{"formula": "4H-carborundum", "case": "Al-B pair (Al_Si–B_C), 4H polytype, charge -1, spin 1/2, on the hexagonal site of Si and the quasi-cubic site of C, about Cs symmetry, nucleus: Si with 3 C at 1.89 to 1.91 Å and 1 B at 1.91 Å, 1.91 Å from the atom with the most spin, mean of 2 alike", "xc": "r2SCAN on HSE06 geometries", "remark": "the isotropic part lacks core polarization", "A_iso(²⁹Si) [MHz]": 17.9, "²⁹Si anisotropic hyperfine parameter b (with A∥ = a + 2b) [MHz]": -2.12}